In₆AlN₂As₅ (#8) by PET-OMat-S (machine-learned potential) -> elastic Debye temperature 267.6 K
Cd₃Se₂Te (#156), P3m1 order with 17% unlike pairs by r2SCAN -> energy relative to the P3m1 order with 33% unlike pairs -1.065 meV/atom